First-principles data

A C atom (bonded to 3 H and O) of intact adsorbed Hf(MeCp)2Me(OMe) on amorphous SiO₂ bearing 4.1 fluorine atoms per square nanometer (surface concentration Γ = 0.69 nm⁻²) was studied in PBEsol ΔSCF on r²SCAN+rVV10 geometries (remark: not checked against measurements; one small patch, and a learned potential made the glass; the surface is metastable, as it has a lower form; partly dissociated, with a bond stretched by over 18%), where its core-level C 1s binding-energy shift (relative to C bonded to 3 H and O in gaseous Hf(MeCp)2Me(OMe)) equals 0.38 eV.
the gas-phase dissociation SnMe3(NiPr2) → SnMe2(NiPr2) + CH3 was studied in ωB97M-V//ωB97X-D3(BJ) (remark: not checked against measurements), where its bond dissociation energy D_0 equals 2.85 eV.